First-principles data

* Sc3ZnGa2 (P-3m1): r2SCAN net spin moment 0.00 Bohr magnetons per atom
* AgC₆N₅H₄ (P1̄, triclinic): r2SCAN+rVV10 net spin moment 0.00 Bohr magnetons per atom
* W₇Mo₂₄Pt (Fm3̄m, cubic): PBEsol net spin moment 0.00 Bohr magnetons per atom
* wurtzite ZnTe (P6₃mc, hexagonal): r2SCAN+rVV10 net spin moment 0.00 Bohr magnetons per atom
* double perovskite Gd₂MgIrO₆: r2SCAN net spin moment 1.30 Bohr magnetons per atom
* BaMg₅Sb₄ (P3̄m1, trigonal): r2SCAN+rVV10 net spin moment 0.00 Bohr magnetons per atom
* K₂Fe₄O₇ (P3̄1m, trigonal): r2SCAN+U net spin moment 0.00 Bohr magnetons per atom
* AlB2-type TaB2 (P6/mmm): r2SCAN net spin moment 0.00 Bohr magnetons per atom